DFT results

formula & symmetry & theory & bulk modulus [GPa] \\
\hline
HfZr5Zn6 & Cmmm & DFT (r2SCAN) & 116 \\
Ni7Pt4 & P-1 & DFT (r2SCAN) & 213 \\
Au2 Ca2 In3 Mg1 & Cm & DFT (r2SCAN) & 61 \\
Na1 O4 Si1 Yb1 & Pnma & DFT (r2SCAN) & 109 \\